{"compound": "GaAlRu4La4", "space_group": "C2, No. 5", "system": "+2.4% biaxial strain parallel to (100), zero out-of-plane strain", "method": "r2SCAN", "calculated band gap [eV]": 0.00}
{"compound": "TiPd5Si", "space_group": "P4/mmm", "method": "PBEsol", "calculated band gap [eV]": 0.00}
{"compound": "SnSi5C6", "space_group": "R3, No. 146", "system": "-1% [0001] uniaxial strain", "method": "HSE06@PBE", "calculated band gap [eV]": 3.35}
{"compound": "Bi4SnS7", "space_group": "P-3m1, No. 164", "method": "M06-HF", "calculated band gap [eV]": 4.98}
{"compound": "ZrNbSnS6", "space_group": "Cm", "method": "HSE06+D3(BJ)", "calculated band gap [eV]": 0.00}
{"compound": "Sc4GeTe3", "space_group": "Pm-3m, No. 221", "system": "+2% biaxial strain parallel to (001)", "method": "LDA", "calculated band gap [eV]": 0.00}
{"compound": "Hf4BP3", "space_group": "Pm-3m, No. 221", "system": "at a pressure of 3 GPa", "method": "PBEsol", "calculated band gap [eV]": 0.00}
{"compound": "Ga3ZnPt4Y2", "space_group": "P-4m2, No. 115", "system": "-1.2% [110] uniaxial strain", "method": "r2SCAN", "calculated band gap [eV]": 0.00}
{"compound": "Mg2Cd8S6TeSe3", "space_group": "Pm", "system": "at 4 GPa", "method": "HSEsol", "calculated band gap [eV]": 1.71}
{"compound": "ZnBeSe2", "space_group": "Cm, No. 8", "system": "uniaxial [010] strain of +1.6%, laterally clamped", "method": "HSE06", "calculated band gap [eV]": 3.45}
{"compound": "RbKSe2O8F2", "space_group": "P1, No. 1", "system": "-3% biaxial strain parallel to (010)", "method": "HSE06", "calculated band gap [eV]": 5.68}
{"compound": "Mg4Mo3WN8", "space_group": "Imm2", "system": "-3% biaxial strain in the (001) plane", "method": "evGW0@r²SCAN", "calculated band gap [eV]": 1.21}